* ScNiRuSi2 in No. 119: r²SCAN ε2^inter(3 eV) 11, ε2^inter(5 eV) 8.2
* Sr3Pt2Sn3 in Cmcm: r²SCAN ε2^inter(0.5 eV) 46, ε2^inter(0.75 eV) 25, ε2^inter(1 eV) 21, ε2^inter(1.25 eV) 15, ε2^inter(1.5 eV) 14, ε2^inter(2 eV) 13
* LaCu in No. 63: r²SCAN ε2^inter(0.5 eV) 74, ε2^inter(0.75 eV) 61, ε2^inter(1 eV) 51, ε2^inter(1.25 eV) 37, ε2^inter(1.5 eV) 24, ε2^inter(2 eV) 14
* PtAu5Zn8 in No. 82: r²SCAN ε2^inter(0.5 eV) 162, ε2^inter(0.75 eV) 113, ε2^inter(1 eV) 62, ε2^inter(1.25 eV) 42, ε2^inter(1.5 eV) 30, ε2^inter(2 eV) 16
* Y2Mg2Pd3 in No. 12: r²SCAN ε2^inter(3 eV) 8.2, ε2^inter(5 eV) 6.0
* ScPtB4 in No. 55: r²SCAN ε2^inter(0.5 eV) 43, ε2^inter(0.75 eV) 42, ε2^inter(1 eV) 29, ε2^inter(1.25 eV) 21, ε2^inter(1.5 eV) 16, ε2^inter(2 eV) 11
* UCuP2 in No. 139: r²SCAN ε2^inter(3 eV) 14, ε2^inter(5 eV) 12
* SrRh4As2 in No. 136: r²SCAN ε2^inter(0.5 eV) 41, ε2^inter(0.75 eV) 36, ε2^inter(1 eV) 34, ε2^inter(1.25 eV) 38, ε2^inter(1.5 eV) 33, ε2^inter(2 eV) 27
* TaV6W5 in No. 71: r²SCAN ε2^inter(0.5 eV) 42, ε2^inter(0.75 eV) 20, ε2^inter(1 eV) 20, ε2^inter(1.25 eV) 21, ε2^inter(1.5 eV) 22, ε2^inter(2 eV) 24
* Y4Cu2Ga5 in No. 10: r²SCAN ε2^inter(3 eV) 13, ε2^inter(5 eV) 6.7
* Sr2Cu3Ge5 in No. 72: r²SCAN ε2^inter(0.5 eV) 77, ε2^inter(0.75 eV) 41, ε2^inter(1 eV) 35, ε2^inter(1.25 eV) 18, ε2^inter(1.5 eV) 17, ε2^inter(2 eV) 16
* V4Mo5Cr in No. 123: r²SCAN ε2^inter(3 eV) 25, ε2^inter(5 eV) 15